Computed values

At the rev-vdW-DF2 level, the reaction Ti(NH2)Br3* → Ti(HBr)(NH)Br2* on N/Ti-terminated TiN(100) (remark: this method missed its lab check) shows an activation barrier from the adsorbed reactant of 2.86 eV.
At the RPBE//rev-vdW-DF2 level, the elementary step AlI4* → AlI3* + I* on the Al-terminated (110) surface of γ-TiAl (remark: a reactant or product has no intact minimum; the top lies below the separated reactants or products) shows an activation barrier from the adsorbed reactant of -0.01 eV.